vitreous TiO$_{2}$, reaction Ti-O + CH3OH → Ti-OCH3 + H-O of one molecule with one Ti-O bond, for one 1.93 Å bond taken because it yields a low product, with the molecule placed alongside but not yet reacted, the attacked Ti being bonded to 5 O and the leaving O to 2 Ti at an angle of 155° to that bond by r2SCAN+rVV10 (remark: a learned potential made the glass; other bonds change too) => Bader charge of the attacked Ti 2.34 e, Bader charge of the leaving O -1.10 e, Bader charge of the molecule's O -1.20 e, Bader charge of the transferred H 0.65 e